First-principles data

crystal, symmetry, case, functional, remark, result
LiBO2, P21/c, "-1.5% biaxial strain in the (001) plane, other dimensions held", DFT-r2SCAN, -, mean distance to the closest neighbouring atom 1.481 Å; min. Li–1NN distance 1.892 Å; d_max from Li to its first coordination shell 1.952 Å
orthorhombic GeSi2O6, C222, -, PET-MAD-S 1.6+D3(BJ) (machine-learned potential), without LO-TO splitting, top zone-centre optical mode 1157 cm-1
Fe2Mo, P63/mmc, -, DFT-PBE, doubtful, average volume per atom 12 Å^3/atom
VSe2, -, sheet, HSEsol, -, largest local spin magnetic moment μ_spin 1.429 μB